DFT results

Compound & Symmetry & Functional & Remark & Result \\
\hline
ReSi$_4$V & P2$_1$/m & r2SCAN & - & computed energy band gap 0.00 eV \\
KNaO$_{21}$Si$_{10}$ & P2/c & r2SCAN+rVV10 & - & density 2.52 g/cm^3; cohesive energy per atom 6.27 eV/atom \\
BeGeN$_4$SiZn(110) slab & Pc & r2SCAN & may be polar & γ$_{surf}$ 2.10 J/m^2 \\
neodymium sulfoiodide(010) slab & Pca2$_1$ & r2SCAN+rVV10 & 4f levels left out & IP 6.49 eV \\
Al$_7$CuP$_8$S$_8$TiZn$_7$ & R3m & r2SCANh & - & density 3.28 g/cm^3; energy relative to competing phases 62 meV atom⁻¹ \\
NiTiZn$_2$ & Fm-3m & r2SCAN & - & magnetization M 0.00 Bohr magnetons per atom \\
zinc indium telluride & I-4 & HSE06 & - & magnetization M 0.00 Bohr magnetons per atom \\
Ba$_2$Mg$_4$Mn$_2$Pd$_4$Rh$_3$ & Cm & r2SCAN+rVV10 & - & computed energy band gap 0.00 eV \\
Ga$_2$N$_7$P$_3$ & P2$_1$2$_1$2 & r2SCAN & - & computed energy band gap 2.50 eV \\
Ba3Sc2Te2O12 & Pn-3m & r2SCAN & - & magnetization M 0.00 Bohr magnetons per atom \\
Au$_2$Mn$_2$OS$_3$(11-22) slab & P3m1 & r2SCAN & - & γ$_{surf}$ 0.58 J/m^2 \\
InRh$_{12}$Sb$_{10}$Se$_{13}$(101) slab & P1 & r2SCAN & on the InSb2Se3 side of (101), with the saddle 0.64 eV below the gas & activation barrier E$_a$ for dissociative adsorption of H$_2$(g) calculated with the r2SCAN functional 0 eV \\